Computed values

Task: estimate the r2SCAN result for PrHf4N6 in Cmcm (remark: 4f moments left out).
Answer: total magnetic moment per atom 0.00 Bohr magnetons per atom